Formula & Case & Method & Rise in potential energy 10.43 fs into the simulation [eV] & Rise in potential energy 23.01 fs into the simulation [eV] & Rise in potential energy 38.41 fs into the simulation [eV] & Rise in potential energy 62.61 fs into the simulation [eV] & Rise in potential energy 97.7 fs into the simulation [eV] & Rise in potential energy 147.89 fs into the simulation [eV] \\
\hline
slab of Si(100)-(2×1) with each dimer atom capped by one H and HCl subsequently added at an areal density of 5.1 nm⁻² & recoil ejection of SiH3 from the surface, 4.047 eV center-of-mass recoil of SiH$_3$ along the outward normal, with its Si atom 2.39 Å below the highest atom and 1 Si-Si bond to the substrate, cell area 1.18 nm², T = 0 K, one trajectory & r2SCAN molecular dynamics & 0.69 & 1.69 & 2.51 & 3.13 & 3.31 & 3.09 \\